Task: estimate the r²SCAN+rVV10 result for the band of the antisymmetric Hf-O stretch of O bonded to three Hf and Si (one mode per cell) at the reacting site after the step O-H* + SiH3(NSi2H6) → O-SiH3* + disilazane on hydroxylated monoclinic HfO2(-111), with 2.3 terminal OH and 2.3 bridging OH per nm² (1.3 nm² cell) (remark: such values missed their lab check in r2SCAN+rVV10; the product may have lower forms; less sure, as it couples to atoms that were held).
Answer: harmonic normal-mode frequency 489 cm-1 and harmonic frequency with H replaced by D 415 cm-1

Task: estimate the r²SCAN result for a pair made of a Sr-for-La substitution and an interstitial H atom in hexagonal lanthanum sesquioxide (charge 0, C1 symmetry, local vibrational mode: the 3rd highest of 3, a bend or wag of H across its bond to O) (remark: may lie within the host's longitudinal optical band).
Answer: mode frequency (harmonic) 578 cm-1

Q: What does GGA-PBEsol give for the band of the N-C stretch of CH3 bonded to N (mixed with the N-C stretch of CH2 bonded to C and N; one mode per cell) at the reacting site after the step O-H* + (O)2Hf(NEtMe)2* → (O)3Hf(NEtMe)* + HNEtMe (earlier: Hf(NEtMe)4 binds at O-H and loses NEtMe as HNEtMe, then the grafted group loses NEtMe as HNEtMe to another O-H) on amorphous SiO$_2$ surface carrying 4.1 × 10¹⁴ OH/cm² (1.5 nm² cell) (remark: such values missed their lab check in r2SCAN+rVV10; one small patch, and a learned potential made the glass; the product may have lower forms)?
A: The harmonic normal-mode frequency is 1162 cm-1.

Task: estimate the r²SCAN+rVV10 result for a gain peak (mostly the O-H stretch of hydrogen-bonded OH bonded to Si) in the infrared difference spectrum (after less before, reacting groups only, field normal to the surface, 20 cm-1 line width) of the step O-H* + MoO2Cl2 → O-MoO2Cl* + HCl on (111) face of silicon with one OH grafted onto each outermost silicon atom (1.2 nm² cell) (remark: an idealized termination; the product may have lower forms).
Answer: harmonic normal-mode frequency 3597 cm-1

Task: estimate the r²SCAN+rVV10 result for a gain peak (mostly the C-H stretch of CH3 bonded to C; the lower in wavenumber of 2 such) in the infrared difference spectrum (after less before, reacting groups only, field normal to the surface, 20 cm-1 line width) of the step SiH3(NiPr2) → SiH3* + NiPr2* on pristine Mo(110) (1.1 nm² cell) (remark: such values missed their lab check in r2SCAN+rVV10; the product may have lower forms).
Answer: harmonic normal-mode frequency 2915 cm-1

Task: estimate the GGA-PBEsol result for the band of the rock of NH2 bonded to two Ru (one mode per cell) at the reacting site before the step NH2* → NH* + H* (earlier: NH2 is adsorbed alone) on bare Ru(0001) (1.0 nm² cell) (remark: such values missed their lab check in r2SCAN+rVV10).
Answer: harmonic normal-mode frequency 617 cm-1

Q: What does GGA-PBEsol give for the band of the S-H stretch of weakly hydrogen-bonded SH bonded to Ge (one mode per cell) at the reacting site before the step S-H* + SiMe3(NMe2) → S-SiMe3* + HNMe2 on fully passivated Ge(100)-2×1 with one SH on each dimer atom along one side of the row and one H on each along the other (1.3 nm² cell)?
A: The harmonic normal-mode frequency is 2477 cm-1.

Task: estimate the r²SCAN+rVV10 result for the band of the O-H stretch of weakly hydrogen-bonded OH bonded to In and Zn (one mode per cell) at the reacting site after the step O-H* + O-SiH2(NHtBu)* → (O)2SiH2* + tBuNH2 (earlier: SiH2(NHtBu)2 binds at O-H and loses NHtBu as tBuNH2) on amorphous InGaZnO$_4$ surface carrying 6.9 × 10¹⁴ OH/cm² (1.2 nm² cell) (remark: such values missed their lab check in r2SCAN+rVV10; one small patch, and a learned potential made the glass; the product may have lower forms).
Answer: harmonic normal-mode frequency 3719 cm-1 and harmonic frequency with H replaced by D 2708 cm-1

Q: What does HSE06 at r²SCAN's lattice give for Mg on Si's site next to Sc on Si's site in 4H-SiC (space group P63mc) (4H polytype, charge -1, Cs symmetry, local vibrational mode: the 3rd highest of 3, mostly of atoms other than the defect's Mg, in a phonon gap) (remark: its lab check passed, but had no case like this; the ground state's spin is unsure)?
A: The mode frequency (harmonic) is 653 cm-1.

Task: estimate the PBEsol at r²SCAN's lattice result for a pair made of a Mg-for-Al substitution and an interstitial H atom in θ-aluminum(III) oxide (space group C2/m) (charge 0, C1 symmetry, local vibrational mode: the 2nd highest of 2, a bend or wag of H across its bond to O).
Answer: mode frequency (harmonic) 1271 cm-1

Task: estimate the r²SCAN result for a pair made of a C-for-N substitution and an interstitial H atom in aluminium nitride (charge +1, Cs symmetry, local vibrational mode: the highest of 2, mainly a stretch of C-H).
Answer: mode frequency (harmonic) 2972 cm-1, harmonic wavenumber with deuterium substituted for the hydrogen atom of the defect 2184 cm-1 and vibrational frequency in the harmonic approximation with the defect's C labelled as ¹³C rather than ¹²C 2963 cm-1

Task: estimate the RPBE at r²SCAN's lattice result for Si on Y's site next to a vacancy of O in cubic Y2O3 (space group Ia-3) (charge -1, C1 symmetry, local vibrational mode: the highest of 2, an asymmetric O-Si-O stretch) (remark: its lab check passed, but had no case like this).
Answer: mode frequency (harmonic) 686 cm-1